Compound	Space group	System	Functional	Remark	Result
indium gallium zinc oxide	R3m	Ag_{Zn}	DD-RSH-CAM	-	nearest-neighbour Ag–O distance, charge state +1 2.08 Å; off-center distance of the Ag dopant, charge state +1 0.15 Å; nearest-neighbour Ag–O distance, charge state 0 2.08 Å; off-center distance of the Ag dopant, charge state 0 0.08 Å; nearest-neighbour Ag–O distance, charge state -1 2.17 Å; off-center distance of the Ag dopant, charge state -1 0.15 Å
ferroelectric orthorhombic hafnium dioxide	-	Ag_{i}	DD-RSH-CAM	the guest may have taken a host atom's site; this charge state isn't settled	nearest-neighbour Ag–O distance, charge state -2 2.33 Å
wurtzite ZnO	P63mc	Ag on Zn's site	DD-RSH-CAM	-	nearest-neighbour Ag–O distance, charge state +1 2.09 Å; off-center distance of the Ag dopant, charge state +1 0.11 Å; nearest-neighbour Ag–O distance, charge state 0 2.05 Å; off-center distance of the Ag dopant, charge state 0 0.02 Å; nearest-neighbour Ag–O distance, charge state -1 2.27 Å; off-center distance of the Ag dopant, charge state -1 0.13 Å
alpha-Ga2O3	R-3c	Ag on Ga's site	DD-RSH-CAM	-	nearest-neighbour Ag–O distance, charge state +2 1.97 Å; off-center distance of the Ag dopant, charge state +2 0.16 Å; nearest-neighbour Ag–O distance, charge state +1 1.98 Å; off-center distance of the Ag dopant, charge state +1 0.11 Å; nearest-neighbour Ag–O distance, charge state 0 2.08 Å; off-center distance of the Ag dopant, charge state 0 0.03 Å
bixbyite yttrium(III) oxide	-	Ag_{Y}, on the 8a site with 6 O neighbours at a mean 2.28 Å	DD-RSH-CAM	-	nearest-neighbour Ag–O distance, charge state +2 2.02 Å; off-center distance of the Ag dopant, charge state +2 0.00 Å; nearest-neighbour Ag–O distance, charge state +1 2.05 Å; off-center distance of the Ag dopant, charge state +1 0.01 Å; nearest-neighbour Ag–O distance, charge state 0 2.26 Å; off-center distance of the Ag dopant, charge state 0 0.00 Å